{"compound": "low-density amorphous InGaZnO4 (5.53 g/cm³)", "system": "Zn atom (bonded to 4 O at 1.96 to 2.07 Å), quenched structure 5, no defects", "method": "r2SCAN with semicore states", "remark": "such values missed their lab check; a learned potential made the glass", "electric quadrupole interaction constant C_Q(⁶⁷Zn) [MHz]": 43.0}
{"compound": "isolated neutral Mo–Sn diatomic system", "system": "lowest unrestricted SCF solution located", "method": "scalar-relativistic CCSD(T)", "remark": "less sure, as one determinant describes the pair poorly; unlike r2SCAN's", "net number of unpaired electrons at 1.5 Å": 2}